Compound	Symmetry	Case	experimental value	Functional	Remark	Result
Pt5GaAs	P4/mmm	[100], [001] shear strain component = +4.5%	-	r2SCAN-L	-	D(E) averaged from about 0.2 eV below to about 0.2 eV above EF 0.179 states/eV per atom
D0a NbPt3	-	(100) plane strained biaxially by +0.5%	-	TM	-	D(E) averaged from about 0.2 eV below to about 0.2 eV above EF 0.603 states/eV per atom
Ni3In2Te2	C2/m	-	-	TM	-	D(E) averaged from about 0.2 eV below to about 0.2 eV above EF 0.475 states/eV per atom
Mn5Ir	Amm2	-	-	DFT-PBEsol	-	D(E) averaged from about 0.2 eV below to about 0.2 eV above EF 1.157 states/eV per atom
Mo3W3Si2	R32	-1% biaxial strain in the (0001) plane	-	LAK	doubtful	D(E) averaged from about 0.2 eV below to about 0.2 eV above EF 0.414 states/eV per atom
NbMoCo	P3m1	-	-	mBEEF	-	D(E) averaged from about 0.2 eV below to about 0.2 eV above EF 0.878 states/eV per atom; average electron speed at the Fermi level 3.700 10⁵ m/s; spin polarisation of the electronic states near the Fermi level -8.20 %; maximum local spin moment 1.661 Bohr magnetons
AlNiO3	R3c	-	-	MGGAC	-	D(E) averaged from about 0.2 eV below to about 0.2 eV above EF 0.182 states/eV per atom; spin polarisation of the electronic states near the Fermi level 100 %; maximum local spin moment 1.018 Bohr magnetons
UCoP2	P4/nmm	under uniaxial strain of +1% in the [001] direction	-	DFT-r2SCAN	-	D(E) averaged from about 0.2 eV below to about 0.2 eV above EF 0.690 states/eV per atom; spin polarisation of the electronic states near the Fermi level 66.05 %; maximum local spin moment 2.066 Bohr magnetons
PtNi2In	I-4m2	-	-	r2SCAN+rVV10	-	D(E) averaged from about 0.2 eV below to about 0.2 eV above EF 1.262 states/eV per atom; average electron speed at the Fermi level 2.387 10⁵ m/s
Zr2Si	I4/mcm	-2.4% uniaxial strain along [110]	-	rVV10	-	D(E) averaged from about 0.2 eV below to about 0.2 eV above EF 0.569 states/eV per atom
InB3P3As	Cm	(001) plane strained biaxially by -0.5%	-	DFT-PBEsol	-	D(E) averaged from about 0.2 eV below to about 0.2 eV above EF 0.074 states/eV per atom; elastic strain energy 0.541 meV per atom; direction-averaged in-plane stress σip (positive for tension) -1.032 GPa
Ni2AuAgSn4	P2/m	-	-	WC	-	D(E) averaged from about 0.2 eV below to about 0.2 eV above EF 0.451 states/eV per atom
ordered HfSi1.5Ge1.5C	R3m	-	-	MS2	-	D(E) averaged from about 0.2 eV below to about 0.2 eV above EF 0.485 states/eV per atom
NbCr2B4	Immm	-	-	DFT-r2SCAN	-	D(E) averaged from about 0.2 eV below to about 0.2 eV above EF 0.638 states/eV per atom
HfTaS2Se2	-	2D sheet, +4.8% equibiaxial in-plane strain	-	DFT-PBEsol	-	D(E) averaged from about 0.2 eV below to about 0.2 eV above EF 0.445 states/eV per atom; elastic strain energy 46.85 meV per atom; average in-plane stress (tensile positive) 4.028 N/m
CrMnPd6	P4/mmm	-	-	GAM	-	D(E) averaged from about 0.2 eV below to about 0.2 eV above EF 1.312 states/eV per atom; spin polarisation of the electronic states near the Fermi level 33.14 %; maximum local spin moment 4.113 Bohr magnetons
Cu4Si	I4/m	-0.5% uniaxial strain along [110]	-	rVV10	-	D(E) averaged from about 0.2 eV below to about 0.2 eV above EF 0.257 states/eV per atom
L12 Fe3Ga	-	under uniaxial strain of -0.75% in the [111] direction	unstrained Fe3Ga (Fm-3m): ordered moment 1.5 μB (for Fe, 298 K, site A)	optPBE-vdW	-	D(E) averaged from about 0.2 eV below to about 0.2 eV above EF 0.530 states/eV per atom; average electron speed at the Fermi level 2.742 10⁵ m/s; spin polarisation of the electronic states near the Fermi level -27.88 %; maximum local spin moment 2.352 Bohr magnetons; elastic strain energy 0.666 meV per atom; uniaxial stress (tension positive) -2.108 GPa
YGaCu2O2Se2	P4mm	-	-	DFT-r2SCAN	-	D(E) averaged from about 0.2 eV below to about 0.2 eV above EF 0.259 states/eV per atom
ordered BaZnGe0.5Sn0.5	P-6m2	under uniaxial strain of -1.5% in the [0001] direction	-	DFT-HSE06	-	D(E) averaged from about 0.2 eV below to about 0.2 eV above EF 0.137 states/eV per atom
Ca2Ru2Zn	Immm	-	-	DFT-HSE06	-	D(E) averaged from about 0.2 eV below to about 0.2 eV above EF 0.268 states/eV per atom
Pt2Al3	P63/mmc	at 6 gigapascals	-	r2SCAN-L	-	D(E) averaged from about 0.2 eV below to about 0.2 eV above EF 0.397 states/eV per atom
VRh3	Pm-3m	(111) plane strained biaxially by +1.6%	-	WC	-	D(E) averaged from about 0.2 eV below to about 0.2 eV above EF 0.630 states/eV per atom; average electron speed at the Fermi level 4.657 10⁵ m/s
TaCu3	Fm-3m	-	-	rSCAN	-	D(E) averaged from about 0.2 eV below to about 0.2 eV above EF 0.350 states/eV per atom; average electron speed at the Fermi level 4.804 10⁵ m/s
Mn2P (dimanganese phosphide)	P63/mmc	-	-	optB88-vdW	-	D(E) averaged from about 0.2 eV below to about 0.2 eV above EF 0.807 states/eV per atom
LaAgO3	Pm-3m	constrained to the LaCuO3 lattice	-	DFT-r2SCAN	-	D(E) averaged from about 0.2 eV below to about 0.2 eV above EF 0.139 states/eV per atom
Pd4CuIn	F-43m	-	-	DFT-r2SCAN	-	D(E) averaged from about 0.2 eV below to about 0.2 eV above EF 0.569 states/eV per atom
α-TiAu	-	(001) plane strained biaxially by +2%	-	HSE12	-	D(E) averaged from about 0.2 eV below to about 0.2 eV above EF 0.370 states/eV per atom; average electron speed at the Fermi level 6.289 10⁵ m/s
Ti2Co2In	P4/mbm	-	-	SCAN	-	D(E) averaged from about 0.2 eV below to about 0.2 eV above EF 0.729 states/eV per atom
CoNi5	Cmmm	-	-	DFT-r2SCAN	-	D(E) averaged from about 0.2 eV below to about 0.2 eV above EF 1.060 states/eV per atom; spin polarisation of the electronic states near the Fermi level -73.31 %; maximum local spin moment 1.927 Bohr magnetons
Mo2NiCo	P4/mmm	on the lattice of Mo2RhCo	-	BLYP	-	D(E) averaged from about 0.2 eV below to about 0.2 eV above EF 1.024 states/eV per atom; maximum local spin moment 0.000 Bohr magnetons
Y2SnC	P63/mmc	-	-	DFT-r2SCAN	-	D(E) averaged from about 0.2 eV below to about 0.2 eV above EF 0.302 states/eV per atom